First-principles data

| Compound | Space group | Case | Theory | Remark | Result |
|---|---|---|---|---|---|
| fcc Ir(111) / ≈10 Å melt-quenched a-Ti2ON / fcc Ir(111) | - | mean of 3 small samples, listed from the bottom up, close-packed rows parallel, the two leads aligned | r2SCAN + Landauer transport | this method missed its lab check on sharp joins of pure metals; a learned potential made the glass | specific resistance 6.81 fΩ m² |
| Si(100)-(2×1), with one H on each dimer atom | - | etch step (*Si)SiH3 + *Si-H → *Si-*Si + SiH4(g), where the two that stay were already bonded before the step (SiH4 leaving, with a neighbour's H; once the site has reacted with 2 H2), 1.18 nm² cell | transition-state theory on RPBE//r2SCAN+rVV10 | r2SCAN+rVV10 missed its lab check on barriers; a lower path may exist | log10 of the rate constant of crossing the barrier in s⁻¹ (25 °C) -15.3; log10 of the rate constant of crossing the barrier in s⁻¹ (250 °C) -3.0; log10 of the rate constant of crossing the barrier in s⁻¹ (600 °C) 3.6 |
| gaseous 2,4-dimethyl-1,3-pentadiene (Hdmpd) | - | C atom (bonded to 3 H and C; the lower in binding energy of 2 such; one of 2 alike), isolated molecule | r2SCAN ΔSCF on r2SCAN+rVV10 geometries | - | core-level C 1s binding energy (from the vacuum level, calibrated to one measured line) 290.45 eV; core-level C 1s binding-energy shift (relative to C bonded to 4 H in gaseous CH4) -0.39 eV; initial-state part of the C 1s shift (relative to C bonded to 4 H in gaseous CH4) 0.34 eV; final-state (screening) part of the C 1s shift (relative to C bonded to 4 H in gaseous CH4) -0.73 eV |
| Be–Na pair (neutral atoms, isolated) | - | lowest electronic state found, spin-unrestricted | scalar-relativistic CCSD(T) | unlike r2SCAN's | net number of unpaired spins (0.125 Å apart) 1; net number of unpaired spins (0.15 Å apart) 1 |
| amorphous InGaZnO4 (cooled at 270 K/ps) | - | Zn atom (neighbours O at 1.95, 2.01 and 2.04 Å; H at 1.59 Å; nearest metal Zn at 2.71 Å; 1.59 Å from the defect) at interstitial H (charge -1; as H on metal; nearest metals Zn at 1.6 Å, Zn at 2.0 Å, In at 2.7 Å, Ga at 2.8 Å and Zn at 3.1 Å) | LAK ΔSCF on r2SCAN geometries | not checked against measurements; a learned potential made the glass; usually not the lowest form at this charge; includes a lasting rearrangement of the glass; without the cell's charged background, about 0.2 eV higher per unit of positive charge | core-level Zn 2p binding-energy shift (relative to its element's mean in the defect-free film) -0.17 eV |
| monoclinic (P21/c) HfO2 with Mg on 3.12% of the cation sites and compensating vacancies on 1.56% of the O sites | - | clamped to the polar phase's (001) plane at -1% biaxial strain, in its own lowest orientation, one quasi-random Hf31MgO63 cell | r2SCAN+rVV10 | not checked against measurements | calculated band gap (counting any defect levels) 4.47 eV |
| rhombohedral BaTiO3 | - | boron replacing barium | r2SCAN | - | distance from the B atom to its nearest neighbour, O (charge +1) 1.39 Å; displacement of the B atom from the lattice site (charge +1) 1.70 Å |
| gallium-doped wurtzite Al0.75Sc0.25N (16.7% of cation sites) | - | (0001) film at -1% biaxial strain, one quasi-random Al28Sc12Ga8N48 cell, single domain | r2SCAN+rVV10 | this method missed its lab check | piezoelectric constant d33,f of a clamped film (along its normal) 6.09 pm/V |
| the (021) twin boundary in monoclinic HfO2 | - | - | r2SCAN | not checked against measurements | work of separation 2.41 J/m² |
| an adlayer of CO on Al-terminated γ-TiAl(110) | - | 1.37 nm² cell | rev-vdW-DF2 | - | work function (0.7 per nm²) 4.32 eV; mean Bader charge per adsorbate (0.7 per nm²) -2.06 e; work function (2.9 per nm²) 4.15 eV; mean Bader charge per adsorbate (2.9 per nm²) -2.28 e; work function (4.4 per nm²) 4.93 eV; mean Bader charge per adsorbate (4.4 per nm²) -1.59 e |
| Mo | Im-3m | interstitial S, most stable site, S next to 6 Mo, S taken from H2S with release of H2 | r2SCAN+rVV10 on rescaled r2SCAN geometries | not checked against measurements | solution energy (without zero-point energy) 4.06 eV; solution energy (with zero-point energy from r2SCAN) 4.01 eV |
| cyclo-CH2CH2CH2CH2CH2CH2CH2CH2 adsorbed on Rh(211) | - | - | r2SCAN+rVV10//rev-vdW-DF2 | the same calculation in rev-vdW-DF2 missed its lab check; the slab's lower magnetic state isn't used | adsorption energy (negative if bound) -1.26 eV; formation energy (against CH4(g) and H2(g)) 4.92 eV |